Computed values

Formula, System, Theory, Bader charge of the reacting V atom at the transition state [e], Bader charge of the reacting Cl atom at the transition state [e]
"hydroxylated (101) surface of α-cristobalite SiO2, 4.9 OH nm⁻², all single silanols", "reaction O-VOCl2* + H2O + H2O → O-VOCl(OH)* + HCl + H2O (co-reactant's ligand exchange; following O-H* + VOCl3 → O-VOCl2* + HCl; the grafted V is bonded to one O of the surface), 1.63 nm² cell", r2SCAN+rVV10, 2.22, -0.54